First-principles data

N trapped at a vacancy in Re [P63/mmc] was studied in RPBE on rescaled r2SCAN geometries (remark: not checked against measurements), where its log10 of the vacancy concentration per host atom required to trap 50% of the N at 100 °C equals -14.4, its log10 of the vacancy concentration per host atom required to trap 50% of the N at 400 °C equals -8.3 and its log10 of the vacancy concentration per host atom required to trap 50% of the N at 800 °C equals -5.5.